Calculated properties

Compound  Space group  Theory  Remark  Result  measured
HfNb$_{2}$Ti  No. 216  DFT-r2SCAN  -  wavelength (dip in reflectance) 520 nm; reflectance (dip in reflectance) 44 %  -
murchisite (Cr$_{5}$S$_{6}$)  No. 163  DFT-r2SCAN  -  shear modulus 26.0 GPa; Young's modulus 70.6 GPa; Poisson ratio 0.36; density 4.11 g/cm³; hydrostatic bulk modulus 82.4 GPa; universal anisotropy index 3.2  density 4.26 g/cm³ (trigonal)
Hf$_{5}$Sb$_{3}$Zn  No. 193  DFT-r2SCAN  -  permittivity at 633 nm (ε1) 0.77; permittivity at 633 nm (ε2) 23  -
MgNi2Ge2  I4/mmm  DFT-r2SCAN  -  width of hyperbolic range 0.00 eV; mean interband ε2 from 800 to 2500 nm 34  -
AgFLaP  No. 129  DFT-HSE06  -  calculated least direct gap 0.48 eV; calculated band gap with spin-orbit coupling 0.38 eV; calculated least direct gap with spin-orbit coupling 0.45 eV  -
Cs2TcOF5  I4mm  DFT-r2SCAN  -  effective density of valence states at 300 K 9.1e+20 per cm³; distance to the next valence band of its spin 1.03 eV; distance to the valence top of the other spin 2.77 eV  -
SSc$_{3}$Se$_{3}$  No. 214  DFT-r2SCAN  -  electrons per atom (filled shells, Sc 3d) 1.8; electrons per atom (filled shells, Se 4p) 4.7; band centre from the Fermi level (filled shells, Se 4p) -3.74 eV; electrons per atom (filled shells, S 3p) 4.8; band centre from the Fermi level (filled shells, S 3p) -5.38 eV  -
Y3Ni4Ge4  Immm  DFT-r2SCAN  -  electrons per atom (filled shells, Ge 4p) 3.1; band centre from the Fermi level (filled shells, Ge 4p) -2.98 eV  -
C$_{28}$H$_{20}$Cl$_{6}$FeN$_{4}$  No. 2  r²SCAN+rVV10  -  shear modulus 6.2 GPa; Young's modulus 16.0 GPa; Poisson ratio 0.29; density 1.72 g/cm³; hydrostatic bulk modulus 12.4 GPa; universal anisotropy index 1.4  -
Hg$_{2}$SeTe  No. 122  r²SCAN+rVV10  -  interband ε2 (0.5 eV) 4.6; interband ε2 (0.75 eV) 4.4; interband ε2 (1 eV) 4.5; interband ε2 (1.25 eV) 4.8; interband ε2 (1.5 eV) 5.4; interband ε2 (2 eV) 11  -
GeLa$_{6}$P$_{2}$Se$_{3}$  No. 12  r²SCAN+rVV10  metallic, and in good metals electrons carry most of the heat  bulk over shear modulus 1.73; longitudinal sound speed 4.70 km/s; transverse sound speed 2.68 km/s; mean sound speed 2.98 km/s; Debye temperature 291 K; minimum lattice thermal conductivity 0.60 W/(m K)  -
Ba3Sr2In2  R-3m  DFT-r2SCAN  -  states at the Fermi level 0.80 per eV per atom  -
Bi$_{4}$LiNb$_{3}$O$_{14}$  No. 15  DFT-r2SCAN  -  mean Bader basin volume (Li) 3.4 Å³; mean Bader basin volume (Bi) 18.1 Å³; mean Bader basin volume (Nb) 9.1 Å³; mean Bader basin volume (O) 14.1 Å³  -
IrLi$_{2}$NPd  No. 123  DFT-r2SCAN  -  states at the Fermi level 0.26 per eV per atom  -
Cl$_{6}$CuRe  No. 12  r²SCAN+rVV10  -  field gradient Vzz (Cu) -13.4 ×10²¹ V/m²; field gradient's asymmetry (Cu) 0.13; quadrupole coupling size (Cu) 71.4 MHz; highest NQR line (Cu) 35.8 MHz; field gradient Vzz (Re) -10.2 ×10²¹ V/m²; field gradient's asymmetry (Re) 0.92  -
CoHf$_{2}$Ir  No. 123  DFT-r2SCAN  -  magnetisation 0.023 T; spin polarisation at Fermi level -3 %  -
F$_{5}$InTi  No. 71  r²SCAN+U  -  electron density of states mass 12 m_e; effective density of conduction states at 300 K 1e+21 per cm³; distance to the next conduction band 0.12 eV; hole mass 1.1 m_e; hole density of states mass 1.8 m_e; effective density of valence states at 300 K 6.1e+19 per cm³  -
Sc2Zr2O7  C2/m  DFT-r2SCAN  -  distance to the next valence band 0.04 eV  -
Ca$_{2}$IrZn$_{2}$  No. 12  DFT-r2SCAN  -  mean Bader basin volume (Ca) 15.3 Å³; mean Bader basin volume (Ir) 31.3 Å³; mean Bader basin volume (Zn) 25.0 Å³  -
CsH$_{5}$O$_{12}$P$_{3}$Re  No. 2  DFT-r2SCAN  -  elastic constant (C11) 42.1 GPa; elastic constant (C12) 13.6 GPa; elastic constant (C13) 13.7 GPa; elastic constant (C22) 41.5 GPa; elastic constant (C23) 17.9 GPa; elastic constant (C33) 40.4 GPa  -
Ag$_{2}$SnZn  No. 123  DFT-r2SCAN  -  wavelength (dip in reflectance) 620 nm; reflectance (dip in reflectance) 74 %  -
Al$_{3}$La$_{5}$Ni$_{2}$  No. 63  DFT-r2SCAN  -  electrons per atom (filled shells, La 5d) 2.3; band centre from the Fermi level (filled shells, La 5d) -1.57 eV; electrons per atom (filled shells, La 4f) 0.2; band centre from the Fermi level (filled shells, La 4f) -1.15 eV; electrons per atom (filled shells, Ni 3d) 8.9; band centre from the Fermi level (filled shells, Ni 3d) -2.05 eV  -
Tl2ReI2Cl4  C2/m  DFT-HSE06  -  calculated least direct gap 2.45 eV  -
Mn$_{2}$O$_{6}$PbSn  No. 146  r²SCAN+U  -  nearest neighbours (Mn–O) 1.90 Å; nearest neighbours (Sn–O) 2.07 Å; nearest neighbours (Pb–O) 2.43 Å  -
AlGa$_{2}$Y$_{2}$  No. 71  DFT-r2SCAN  -  formation energy -0.66 eV per atom  -
Ag$_{2}$CuO$_{7}$P$_{2}$  No. 15  DFT-r2SCAN  -  volume 13.4 Å³ per atom  -
Br$_{5}$Cs$_{3}$I$_{2}$Pb$_{2}$  No. 139  r²SCAN+rVV10  -  energy above hull 18 meV/atom; cohesive energy 3.06 eV/atom; density 4.65 g/cm³; formation energy with spin-orbit coupling -1.440 eV/atom  -
YNiSi  I41md  DFT-r2SCAN  -  electrons per atom (filled shells, Y 4d) 2.1; band centre from the Fermi level (filled shells, Y 4d) -2.46 eV; electrons per atom (filled shells, Ni 3d) 8.9; band centre from the Fermi level (filled shells, Ni 3d) -2.06 eV; electrons per atom (filled shells, Si 3p) 3.2; band centre from the Fermi level (filled shells, Si 3p) -2.72 eV  -
NNiZr$_{2}$  No. 63  DFT-r2SCAN  -  quadrupole coupling size (N) 0.620 MHz; highest NQR line (N) 0.554 MHz  -
C7H4NO4Rh  P21/c  r²SCAN+rVV10  -  formation energy -0.33 eV per atom  -
CuIr$_{2}$La$_{2}$Si$_{3}$  No. 38  DFT-r2SCAN  -  mean interband ε2 from 800 to 2500 nm 19  -
Ba2GeO2Te2  P21/m  r²SCAN+rVV10  -  mean Bader basin volume (Ba) 26.2 Å³; mean Bader basin volume (Ge) 13.1 Å³; mean Bader basin volume (O) 16.5 Å³; mean Bader basin volume (Te) 41.6 Å³  -